{"compound": "β-Si3N4(0001) termination carrying 6.0 NH2 + 6.0 NH per nm²", "system": "surface N atom (bonded to 2 H and Si, and to Si of the adsorbate; donating an H bond to N; level with the adsorbate-free surface's top heavy atom) beside the adsorbed product of the step N-H* + N-Si(SiCl3)Cl2* → (N)2Si(SiCl3)Cl* + HCl (earlier: Si2Cl6 binds at N-H and loses Cl as HCl; SiCl3 = trichlorosilyl), surface coverage 0.67 nm⁻²", "method": "r²SCAN on r²SCAN+rVV10 geometries", "remark": "the product may have lower forms", "initial-state Bader charge of N (no core hole) [e]": -1.72, "QTAIM charge of N in the presence of the core hole, including the hole's charge [e]": -1.52}
{"compound": "dried amorphous SiO2, with strained, exposed Si and 1.4 free OH per nm²", "system": "N atom (bonded to H and 2 C) of intact adsorbed imidazole, coverage 0.69 per nm²", "method": "r²SCAN on r²SCAN+rVV10 geometries", "remark": "one small patch, and a learned potential made the glass; the surface is metastable, as it has a lower form", "initial-state Bader charge of N (no core hole) [e]": -1.34, "QTAIM charge of N in the presence of the core hole, including the hole's charge [e]": -1.28, "increase in the adsorbate's Bader electron population with the core hole (an overestimate of the charge transfer)": 0.12}
{"compound": "wurtzite aluminium nitride", "space_group": "P63mc", "system": "complex formed by interstitial H and a N vacancy defect, charge 0, atom: N with 4 Al at 1.89 to 1.92 Å, 3.0 Å from the defect", "method": "DFT (r2SCAN)", "ground-state partial charge on nitrogen from Bader analysis [e]": -2.40, "N Bader charge variation ΔQ with respect to the perfect lattice [e]": 0.00}
{"compound": "bare, unpassivated (10-10) GaN", "system": "N atom (in C2H6N; bonded to 2 C, and to Ga of the surface) of the adsorbed product of the step SiMe3(NMe2) → SiMe3* + NMe2*, surface coverage 1.01 nm⁻²", "method": "r²SCAN on r²SCAN+rVV10 geometries", "remark": "the product may have lower forms", "initial-state Bader charge of N (no core hole) [e]": -1.28, "QTAIM charge of N in the presence of the core hole, including the hole's charge [e]": -1.19, "increase in the adsorbate's Bader electron population with the core hole (an overestimate of the charge transfer)": 0.29}